Simulation summary

compound, space group, system, functional, remark, "line resistivity at 295 K (5 nm CD, aspect ratio 1) [μΩ cm]", "line resistivity at 295 K (10 nm CD, aspect ratio 1) [μΩ cm]", "line resistivity at 295 K (20 nm CD, aspect ratio 1) [μΩ cm]"
LaCu2Si2, I4/mmm, "(100) top surface, current in that plane and perpendicular to [010], single crystal with fully diffuse surfaces", r2SCAN + a Boltzmann size-effect model, not checked against measurements; its bulk resistivity comes from a calculation that missed its lab check, 37.4, 24.9, 18.3
Au3Hf, Pmmn, "(010) top surface, current in that plane and perpendicular to [100], single crystal with fully diffuse surfaces, with the a axis shorter than b", r2SCAN + a Boltzmann size-effect model, not checked against measurements; its bulk resistivity comes from a calculation that missed its lab check, 76.6, 55.3, 44.5